DFT results

Sc4Ga3Ge (Pmm2) by LDA => mean density of states in a window of roughly ±0.4 eV centred on E_F 0.740 states/eV per atom
CsCl-type CoGa, Ta_Ga, 1/16 substitution by BEEF-vdW => mean density of states in a window of roughly ±0.4 eV centred on E_F 0.549 states/eV per atom, electron spin polarization in an energy window around E_F 21.25 %, total spin magnetic moment of the cell 4.527 Bohr magnetons, maximum spin magnetic moment on a single atom 0.379 Bohr magnetons
Ta2W3Mo4 (P-3m1) by PBEsol => mean density of states in a window of roughly ±0.4 eV centred on E_F 0.424 states/eV per atom
SrAu2Ga2 (P4/nmm), neutral C_i, simulation box of 30 atoms by r2SCAN => mean density of states in a window of roughly ±0.4 eV centred on E_F 0.373 states/eV per atom
ZrTa4Co (P4/mmm) by GAM => mean density of states in a window of roughly ±0.4 eV centred on E_F 1.171 states/eV per atom
V3Cr5 (Cmmm) by TM => mean density of states in a window of roughly ±0.4 eV centred on E_F 0.799 states/eV per atom
ErPd3S4 (Pm-3n) by MGGAC => mean density of states in a window of roughly ±0.4 eV centred on E_F 0.700 states/eV per atom, electron spin polarization in an energy window around E_F -69.61 %, maximum spin magnetic moment on a single atom 2.665 Bohr magnetons
Ti4SnPN2 (P-6m2), Nb_Ti (site 2 of 2), 1/16 substitution by HSE06 => mean density of states in a window of roughly ±0.4 eV centred on E_F 0.415 states/eV per atom
perovskite LaNiO3 (R-3c), Sr_La, 1/8 substitution by r2SCAN => mean density of states in a window of roughly ±0.4 eV centred on E_F 0.106 states/eV per atom, electron spin polarization in an energy window around E_F 82.22 %, total spin magnetic moment of the cell 7 Bohr magnetons, maximum spin magnetic moment on a single atom 0.926 Bohr magnetons
AgCuIn4 (Fmmm), Pd substituting for Cu, 1 in 4 by r2SCAN => mean density of states in a window of roughly ±0.4 eV centred on E_F 0.366 states/eV per atom
Mg3HfZr12 (P4/mmm), Ca_Mg (site 1 of 2), 1/6 substitution by PBEsol => mean density of states in a window of roughly ±0.4 eV centred on E_F 1.153 states/eV per atom
Ti4Co7Ge6 (Im-3m), Ta_Ti, 1/8 substitution by r2SCAN => mean density of states in a window of roughly ±0.4 eV centred on E_F 0.775 states/eV per atom